First-principles data

Fm-3m Ag(111) on Pnma ThS2(001), fit 2
functional: r2SCAN+rVV10
shortest distance across: 2.58 Å
interface dipole: 0.649 eV

P63/mmc BaNiO3(11-20) on Fm-3m SrS(100)
functional: r2SCAN+rVV10
work of separation: 0.785 J/m²
shortest distance across: 2.52 Å
interface dipole: 0.0909 eV

Pca21 PtGeSe(100) on Pm-3m BaSnO3(100), fit 2
functional: r2SCAN+rVV10 with HSE06 band edges
valence offset (film less substrate): 1.52 eV
conduction offset (film less substrate): -0.167 eV

cubic TiN (100)/tetragonal CaHI (001)
functional: r2SCAN+rVV10 with HSE06 band edges
remark: this method failed a lab check: a barrier's change between two metals on one substrate
electron barrier: 0.219 eV
hole barrier: 3.69 eV

film of D03 Fe3Si (110) on cubic SiGe (110)
functional: r2SCAN+rVV10
shortest distance across: 2.28 Å
interface dipole: 0.189 eV

film of orthorhombic Mo2C (010) on trigonal Cs2PtC2 (11-20)
functional: r2SCAN+rVV10
shortest distance across: 2.35 Å
interface dipole: 2.20 eV

Ge/Si0.28125Ge0.71875 on Si0.5Ge0.5(001)
functional: HSE06 + SOC
electron barrier from the first layer into the second: -0.105 eV
hole barrier from the first layer into the second: 0.295 eV
calculated first layer's gap: 0.681 eV
calculated second layer's gap: 0.870 eV

cubic NiAl (111)/orthorhombic Sr2Ge (100)
functional: r2SCAN+rVV10 with HSE06 band edges
remark: this method failed a lab check: a barrier's change between two metals on one substrate
electron barrier: 0.326 eV
hole barrier: 0.457 eV

face-centered cubic Au (100)/rhombohedral NaInSe2 (10-14)
functional: r2SCAN+rVV10 with HSE06 band edges
remark: this method failed a lab check: a barrier's change between two metals on one substrate
electron barrier: 0.321 eV
hole barrier: 1.46 eV

CH/HfS3 vdW heterojunction
functional: r2SCAN+rVV10 with HSE06 band edges
remark: unreliable, as it has next to no gap; this method failed a lab check: barrier for holes
hole barrier from the lower sheet into the upper: -1.17 eV

P42/mnm MgSb2O6(001) on P-3m1 SnSe2(0001)
functional: r2SCAN+rVV10 with HSE06 band edges
valence offset (film less substrate): -1.32 eV
conduction offset (film less substrate): 0.680 eV

film of rhombohedral Ti5Al2C3 (0001) on TaN (10-11) (P-62m)
functional: r2SCAN+rVV10
work of separation: 4.20 J/m²
shortest distance across: 1.91 Å
contact potential: 0.788 eV